compound, symmetry, case, theory, result
AgIn₅Y, P4/mmm, "Cd replacing In (Cd_In) (12-fold site), 1 in 20", r²SCAN+SOC, electronic DOS in a window of about ±0.4 eV centered on the Fermi energy 0.386 states/eV per atom
CGaV₂, R3m, -, WC, electronic DOS in a window of about ±0.4 eV centered on the Fermi energy 0.534 states/eV per atom
Al₅RhY, P4/mmm, -, r²SCAN+SOC, electronic DOS in a window of about ±0.4 eV centered on the Fermi energy 0.259 states/eV per atom
C₂N₂Ti₅V₃, Cm, -, HSE06, electronic DOS in a window of about ±0.4 eV centered on the Fermi energy 0.398 states/eV per atom
Al₈Pd₇Si, Cmmm, middle pair, PBEsol, electronic DOS in a window of about ±0.4 eV centered on the Fermi energy 0.273 states/eV per atom
Au₅Pd₂Zn, Pbam, -, rSCAN, electronic DOS in a window of about ±0.4 eV centered on the Fermi energy 0.262 states/eV per atom
CZn, P3̄m1, "neutral vacant Zn site (Va_Zn), 36-atom cell", r²SCAN+rVV10, electronic DOS in a window of about ±0.4 eV centered on the Fermi energy 0.157 states/eV per atom
HfZrTi2Al3, Amm2, -, MS2, electronic DOS in a window of about ±0.4 eV centered on the Fermi energy 0.623 states/eV per atom
Al₂Co₃GaIn, C2/m, -, r2SCAN, electronic DOS in a window of about ±0.4 eV centered on the Fermi energy 0.420 states/eV per atom; spin polarisation in the vicinity of the Fermi level 16.45 %; largest local spin magnetic moment μ_spin 0.462 Bohr magnetons
B₄Co₃Fe₄Ni, Amm2, "neutral vacant Co site (Va_Co) (next to 4 B, 4 Co, 4 Fe and 3 Ni), 36-atom cell", r2SCAN, electronic DOS in a window of about ±0.4 eV centered on the Fermi energy 0.545 states/eV per atom; spin polarisation in the vicinity of the Fermi level -52.50 %; net spin magnetization integrated over the cell 39.96 Bohr magnetons; largest local spin magnetic moment μ_spin 2.597 Bohr magnetons
Mg8LaZn4, C2/m, -, rev-vdW-DF2, electronic DOS in a window of about ±0.4 eV centered on the Fermi energy 0.373 states/eV per atom
ordered MoSe₀.₅Te₁.₅, -, two-dimensional crystal, PBEsol, electronic DOS in a window of about ±0.4 eV centered on the Fermi energy 0.319 states/eV per atom